| Crystal | Symmetry | Method | Computed band gap [eV] |
|---|---|---|---|
| rhombohedral Ta3MoS6 | R3, rhombohedral | DFT (PBEsol) | 0.0 |
| rhombohedral Ga5AlSb6 | R3, rhombohedral | HSE06@PBE | 0.7 |